{"compound": "wurtzite ZnO", "space_group": "P63mc", "system": "N on O's site next to N on O's site, charge +1, spin 1/2, about C1 symmetry, nucleus: Zn with 3 O at 1.91 to 1.93 Å and 1 N at 2.10 Å, 2.1 Å from the atom with the most spin", "method": "HSE06", "remark": "this charge is never the stable one; the isotropic part lacks core polarization", "smallest-magnitude principal value of the ⁶⁷Zn hyperfine tensor [MHz]": 15.3, "⁶⁷Zn HFC tensor eigenvalue of intermediate magnitude [MHz]": 16.0, "⁶⁷Zn A-tensor principal value (largest by magnitude) [MHz]": 24.7}